DFT results

tetragonal ordered Al0.5In0.5 [P4/mmm, #123] by AM05 → basal-plane ρλ 5.944 10⁻¹⁶ Ω m², ρλ product along [001] 5.079 10⁻¹⁶ Ω m²